DFT results

Within r²SCAN+rVV10, a free-standing (001) film of 6 cation layers cut from anatase (I41/amd) TiO2 (2×2 cell, with 1 H2O taken up on each face per 57 Å² cell) (remark: not checked against measurements) is found to have a separation of cation layers 1 and 2 (layer 1 outermost, mean of the two faces) of 2.362 Å, a separation of cation layers 2 and 3 (layer 1 outermost, mean of the two faces) of 2.388 Å and a separation of cation layers 3 and 4 (layer 1 outermost, mean of the two faces) of 2.383 Å.
Within r²SCAN+rVV10, a free-standing (-101) slab of monoclinic (P21/c) Hf<sub>0.5</sub>Zr<sub>0.5</sub>O<sub>2</sub> with 8 cation layers (Hf and Zr on alternating planes, each surface covered with 1 NH<sub>3</sub> per 35 Å² cell) (remark: not checked against measurements) is found to have a separation of cation layers 1 and 2 (layer 1 outermost, mean of the two faces) of 1.848 Å, a separation of cation layers 2 and 3 (layer 1 outermost, mean of the two faces) of 1.984 Å, a separation of cation layers 3 and 4 (layer 1 outermost, mean of the two faces) of 1.992 Å and a separation of cation layers 4 and 5 (layer 1 outermost, mean of the two faces) of 1.953 Å.
a free-standing (100) slab of antipolar orthorhombic (Pbca) ZrO<sub>2</sub> with 6 cation layers (Miller indices refer to a 10.1 × 5.3 × 5.1 Å cell, 1 O per 27 Å² cell on each surface replaced by 2 F each) was studied in r²SCAN+rVV10 (remark: not checked against measurements), where its separation of cation layers 1 and 2 (layer 1 outermost, mean of the two faces) equals 2.341 Å, its separation of cation layers 2 and 3 (layer 1 outermost, mean of the two faces) equals 2.712 Å and its separation of cation layers 3 and 4 (layer 1 outermost, mean of the two faces) equals 2.324 Å.
Within r²SCAN+rVV10, free-standing wz-GaN(10-10) (bulk space group P6_3mc, thickness of 6 cation layers) (2×1 supercell, 1 H<sub>2</sub>O adsorbed on each surface per 33 Å² cell) (remark: not checked against measurements) is found to have a separation of cation layers 1 and 2 (layer 1 outermost, mean of the two faces) of 2.759 Å, a separation of cation layers 2 and 3 (layer 1 outermost, mean of the two faces) of 2.753 Å and a separation of cation layers 3 and 4 (layer 1 outermost, mean of the two faces) of 2.755 Å.
a free-standing (111) slab of polar orthorhombic (Pca21) HfO<sub>2</sub> with 5 cation layers (polar c axis, +1.5% in-plane biaxial strain, 1 OH⁻ on the P+ face and 1 H⁺ on the P− face per 46 Å²) was studied in r²SCAN+rVV10 (remark: not checked against measurements), where its cation layer 1–2 spacing (numbering from the +P face) equals 2.886 Å, its cation layer 2–3 spacing (numbering from the +P face) equals 2.898 Å, its cation layer 3–4 spacing (numbering from the +P face) equals 2.905 Å and its cation layer 4–5 spacing (numbering from the +P face) equals 2.889 Å.
a free-standing (11-20) film of 6 cation layers cut from α (corundum, R-3c) Al2O3 (indexed on a 4.8 × 4.8 × 13.0 Å cell, with 2 NH3 taken up on each face per 36 Å² cell) was studied in r²SCAN+rVV10 (remark: not checked against measurements), where its separation of cation layers 1 and 2 (layer 1 outermost, mean of the two faces) equals 2.377 Å, its separation of cation layers 2 and 3 (layer 1 outermost, mean of the two faces) equals 2.380 Å and its separation of cation layers 3 and 4 (layer 1 outermost, mean of the two faces) equals 2.373 Å.
Within r²SCAN+rVV10, a free-standing (101) film of 7 cation layers cut from rutile (P42/mnm) GeO2 (bare) (remark: not checked against measurements) is found to have a separation of cation layers 1 and 2 (layer 1 outermost, mean of the two faces) of 2.407 Å, a separation of cation layers 2 and 3 (layer 1 outermost, mean of the two faces) of 2.417 Å and a separation of cation layers 3 and 4 (layer 1 outermost, mean of the two faces) of 2.406 Å.
a free-standing (100) film of 4 cation layers cut from body-centred tetragonal (P42/mnm) AlN (clean slab, indexed to a 5.3 × 5.3 × 3.1 Å bulk cell) was studied in r²SCAN+rVV10 (remark: not checked against measurements), where its separation of cation layers 1 and 2 (layer 1 outermost, mean of the two faces) equals 2.487 Å and its separation of cation layers 2 and 3 (layer 1 outermost, mean of the two faces) equals 2.577 Å.
a free-standing (0001) film of 6 cation layers cut from wurtzite (P63mc) ZnO (2×2 cell, with 2 × (F⁻ added on the positive face and H⁺ added on the negative face) per 36 Å² cell) was studied in r²SCAN+rVV10 (remark: not checked against measurements), where its cation layer 1–2 spacing (numbering from the +P face) equals 2.604 Å, its cation layer 2–3 spacing (numbering from the +P face) equals 2.606 Å, its cation layer 3–4 spacing (numbering from the +P face) equals 2.609 Å, its cation layer 4–5 spacing (numbering from the +P face) equals 2.607 Å and its cation layer 5–6 spacing (numbering from the +P face) equals 2.614 Å.